{"formula": "AgPN2", "sg": "I-42d", "case": "at 16 GPa", "xc": "HSE06", "calculated lowest direct bandgap [eV]": 4.543}
{"formula": "Al3PBi2", "sg": "P3m1", "xc": "r²SCAN+D3(BJ)-ATM", "E_f [eV atom⁻¹]": -0.11}
{"formula": "InSbGeTe4", "sg": "R3m", "case": "+2% biaxial strain in the (0001) plane", "xc": "rVV10", "lowest optical phonon frequency at Γ (imaginary shown as negative) [1/cm]": -35.17}
{"formula": "Sb4O2S2TeSe", "sg": "Cm", "xc": "DD-r²SCANH", "calculated lowest direct bandgap [eV]": 1.335}